{"formula": "Nb3Te2", "sg": "I4/mmm", "case": "neutral Nb-on-Te antisite, 25-atom cell, Te-rich", "xc": "PET-OMAD-S (machine-learned potential)", "remark": "doubtful: it includes the strain energy of another functional's geometry", "energy of formation [eV]": 3.34}
{"formula": "Ba2WInO6", "sg": "Fm-3m", "case": "neutral W interstitial, 30-atom cell, from the pure elements", "xc": "PBEsol", "energy of formation [eV]": 7.88}
{"formula": "cubic SnPtTi6", "sg": "Pm-3", "case": "V_Sn[0] defect, 32-atom supercell, referenced to the pure elements", "xc": "PBEsol", "energy of formation [eV]": 4.20}
{"formula": "monoclinic ordered PbS0.625Se0.375", "sg": "Pm", "case": "Pb_S[0] defect (site 1 of 5), 32-atom supercell, referenced to the pure elements", "xc": "SevenNet-0 (machine-learned potential)", "energy of formation [eV]": 1.90}
{"formula": "PbGe4O9", "sg": "C2", "case": "neutral O vacancy (site 5 of 5), 28-atom cell, from the pure elements", "xc": "MACE-MPA-0 (machine-learned potential)", "energy of formation [eV]": 4.01}
{"formula": "ZrMnPt2", "sg": "I4/mmm", "case": "neutral Pt-on-Zr antisite, 32-atom cell, from the pure elements", "xc": "vdW-DF2", "remark": "doubtful: it includes the strain energy of another functional's geometry", "energy of formation [eV]": 1.23}
{"formula": "triclinic Mo13Ta2", "sg": "P-1", "case": "Ta_Mo[0] defect (site 1 of 7), Mo-rich limit, 30-atom supercell", "xc": "r²SCAN", "energy of formation [eV]": -0.01}
{"formula": "monoclinic Al2Te2ClI", "sg": "Cm", "case": "V_Cl[0] defect, 36-atom supercell, referenced to the pure elements", "xc": "HSE06+D3(BJ)", "remark": "doubtful: it includes the strain energy of another functional's geometry", "energy of formation [eV]": 3.68}
{"formula": "tetragonal Zn3Pd2Ti", "sg": "P4mm", "case": "V_Pd[0] defect (next to 4 Pd, 1 Ti and 9 Zn), 24-atom supercell, referenced to the pure elements", "xc": "HSE06", "remark": "doubtful: it includes the strain energy of another functional's geometry", "energy of formation [eV]": 1.86}
{"formula": "monoclinic SnGeSSe3", "sg": "C2/m", "case": "Se_Sn[0] defect, 24-atom supercell, referenced to the pure elements", "xc": "PET-MAD-S 1.6+D3(BJ) (machine-learned potential)", "energy of formation [eV]": 2.13}
{"formula": "Cd3Zn2S2Te3", "sg": "Cm", "case": "neutral S vacancy (next to 3 Cd and 1 Zn), 30-atom cell, from the pure elements", "xc": "r²SCAN", "energy of formation [eV]": 3.31}
{"formula": "Sc4NiCu3", "sg": "P4/mmm", "case": "neutral Sc vacancy (8-fold site), 32-atom cell, from the pure elements", "xc": "PBEsol", "energy of formation [eV]": 2.61}
{"formula": "In5AlP3As3", "sg": "P1", "case": "neutral P interstitial, 24-atom cell, from the pure elements", "xc": "MACE-MPA-0 (machine-learned potential)", "energy of formation [eV]": 1.77}
{"formula": "tetragonal Ga2ZnCuLa", "sg": "I-4m2", "case": "V_Ga[0] defect, 25-atom supercell, referenced to the pure elements", "xc": "LDA", "remark": "doubtful: it includes the strain energy of another functional's geometry", "energy of formation [eV]": 2.34}
{"formula": "trigonal NbTaHf", "sg": "P3m1", "case": "Nb_Ta[0] defect, 27-atom supercell, referenced to the pure elements", "xc": "r²SCAN", "energy of formation [eV]": -0.08}
{"formula": "rhombohedral CuNi2PdSc4", "sg": "R-3m", "case": "V_Pd[0] defect, 32-atom supercell, referenced to the pure elements", "xc": "LDA", "remark": "doubtful: it includes the strain energy of another functional's geometry", "energy of formation [eV]": 2.74}